Computed values

r2SCAN+rVV10//rev-vdW-DF2 predicts that N2H4/Ru(0001) with 1.9 EtCp nm⁻² preadsorbed (lateral cell area: 1.59 nm²) (remark: the same calculation in rev-vdW-DF2 missed its lab check on clean surfaces; the clean surface's cell may differ in width) has a change in adsorbate binding energy from the clean surface (positive = weakened, negative = strengthened) of 0.64 eV.